Simulation summary

Pt9AlSn2 (P4/mmm), neutral Al-on-Sn antisite, 24-atom cell, from the pure elements | PBEsol | defect formation energy: -1.07 eV